Computed values

loss of F⁻ from gaseous AlF₂⁻ to give AlF; ωB97M-V//ωB97X-D3(BJ) (remark: not checked against measurements); D(0 K) 3.05 eV
loss of H⁻ from gaseous RhH(CO)₂⁻ to give Rh(CO)₂; ωB97M-V//ωB97X-D3(BJ) (remark: not checked against measurements); D(0 K) 3.24 eV
loss of H⁻ from gaseous ZrHF⁻ to give ZrF; ωB97M-V//ωB97X-D3(BJ) (remark: not checked against measurements; a ground state's spin is unsure); D(0 K) 3.02 eV
fragmentation of gas-phase BCl₃(NH₃)⁺ to NH₃⁺ and neutral BCl₃; ωB97M-V//ωB97X-D3(BJ) (remark: not checked against measurements); D(0 K) 1.09 eV
gas-phase dissociation CH2NH2⁺ → CH2=NH⁺ + H, parent molecule: aminomethyl radical; ωB97M-V//ωB97X-D3(BJ) (remark: not checked against measurements); D(0 K) 5.19 eV
gas-phase dissociation CoEt(CO)3⁺ → CoEt(CO)2⁺ + CO; ωB97M-V//ωB97X-D3(BJ) (remark: not checked against measurements; far from the other functionals; the double hybrid and the other functionals disagree); D(0 K) 0.75 eV
the gas-phase dissociation Re(OH)4⁻ → Re(OH)3 + OH⁻; ωB97M-V//ωB97X-D3(BJ) (remark: not checked against measurements; a ground state's spin is unsure); D(0 K) 3.37 eV
bond cleavage in gaseous WO(NH₂)₂⁻ yielding W(NH₂)₂⁻ and a neutral O atom; ωB97M-V//ωB97X-D3(BJ) (remark: not checked against measurements); D(0 K) 7.70 eV
gas-phase dissociation Se(iPr)Cl⁺ → Se(iPr) + Cl⁺; ωB97M-V//ωB97X-D3(BJ) (remark: not checked against measurements); D(0 K) 7.20 eV
the gas-phase dissociation MoO2(Me-amd)2⁻ (rearranged) → MoO(Me-amd)2 + O⁻, Me-amd: N,N'-dimethylacetamidinato; ωB97M-V//ωB97X-D3(BJ) (remark: not checked against measurements); D(0 K) 4.29 eV
gas-phase dissociation SnMe3(NCO)⁻ → SnMe3⁻ + NCO; ωB97M-V//ωB97X-D3(BJ) (remark: not checked against measurements); D(0 K) 2.77 eV
gas-phase dissociation 1,4-C6H4(NH2)2⁺ → C6H6N (SMILES Nc1cc[c]cc1) + NH2⁺, parent molecule: 1,4-diaminobenzene; ωB97M-V//ωB97X-D3(BJ) (remark: not checked against measurements); D(0 K) 8.98 eV
formation of the SiF₂⁻ product ion from gas-phase SiF₂(SH)⁻ by SH loss; ωB97M-V//ωB97X-D3(BJ) (remark: not checked against measurements); D(0 K) 3.84 eV
loss of Cl⁻ from gaseous WH₂Cl₂⁻ to give WH₂Cl; ωB97M-V//ωB97X-D3(BJ) (remark: not checked against measurements); D(0 K) 2.69 eV
the gas-phase dissociation TaO(NH2)⁺ → Ta(NH2) + O⁺; ωB97M-V//ωB97X-D3(BJ) (remark: not checked against measurements); D(0 K) 14.37 eV
the gas-phase dissociation HfCl2Br2⁺ → HfClBr2 + Cl⁺; ωB97M-V//ωB97X-D3(BJ) (remark: not checked against measurements); D(0 K) 7.65 eV
gas-phase dissociation HfCp(NH2)⁺ → HfCp + NH2⁺; ωB97M-V//ωB97X-D3(BJ) (remark: not checked against measurements); D(0 K) 9.62 eV
H loss from W(O)H₂⁺ to give W(O)H⁺ in the gas phase; ωB97M-V//ωB97X-D3(BJ) (remark: not checked against measurements); D(0 K) 2.85 eV
gas-phase dissociation C2F5COF⁻ → C2F5 + FCO⁻ (much stretched), parent molecule: pentafluoropropionyl fluoride; ωB97M-V//ωB97X-D3(BJ) (remark: not checked against measurements); D(0 K) 2.01 eV
gas-phase dissociation C2F6⁺ → CF3⁺ + CF3, parent molecule: hexafluoroethane; ωB97M-V//ωB97X-D3(BJ) (remark: not checked against measurements); D(0 K) 0.78 eV
the gas-phase dissociation AsF2Cl⁻ → AsF2⁻ + Cl; ωB97M-V//ωB97X-D3(BJ) (remark: not checked against measurements); D(0 K) 3.57 eV
the gas-phase dissociation PCl2(OSiMe3)⁺ → PCl(OSiMe3) + Cl⁺; ωB97M-V//ωB97X-D3(BJ) (remark: not checked against measurements); D(0 K) 7.69 eV
loss of H⁻ from gaseous FeH(CO)⁻ to give Fe(CO); ωB97M-V//ωB97X-D3(BJ) (remark: not checked against measurements; spin-contaminated; a ground state's spin is unsure); D(0 K) 3.36 eV
gas-phase dissociation Ir(EtCp)(CO)⁺ → Ir(EtCp)⁺ + CO; ωB97M-V//ωB97X-D3(BJ) (remark: not checked against measurements); D(0 K) 2.32 eV
gas-phase dissociation MgEtCl⁺ → MgEt + Cl⁺; ωB97M-V//ωB97X-D3(BJ) (remark: not checked against measurements); D(0 K) 9.37 eV
Mo-atom loss from Mo(O₂CH)⁻ to give O₂CH⁻ in the gas phase; ωB97M-V//ωB97X-D3(BJ) (remark: not checked against measurements; a ground state's spin is unsure); D(0 K) 1.28 eV
gas-phase dissociation Ni(OH)(acac)⁻ → Ni(OH) + acac⁻, acac: acetylacetonato; ωB97M-V//ωB97X-D3(BJ) (remark: not checked against measurements); D(0 K) 2.56 eV
formation of the NO⁻ product ion from gas-phase HONO⁻ by OH loss, parent molecule: nitrous acid; ωB97M-V//ωB97X-D3(BJ) (remark: not checked against measurements); D(0 K) 2.29 eV
gas-phase dissociation FNO⁺ (in loosely held pieces) → NF⁺ + O; ωB97M-V//ωB97X-D3(BJ) (remark: not checked against measurements); D(0 K) 6.12 eV
the gas-phase dissociation CdF2⁺ → CdF⁺ + F; ωB97M-V//ωB97X-D3(BJ) (remark: not checked against measurements); D(0 K) 0.51 eV
gas-phase dissociation PdCp(NH2)⁻ (rearranged) → PdCp⁻ (rearranged) + NH2; ωB97M-V//ωB97X-D3(BJ) (remark: not checked against measurements); D(0 K) 2.51 eV
the gas-phase dissociation GeH2(thf)⁺ → GeH(thf) + H⁺, thf: tetrahydrofuran; ωB97M-V//ωB97X-D3(BJ) (remark: not checked against measurements); D(0 K) 9.39 eV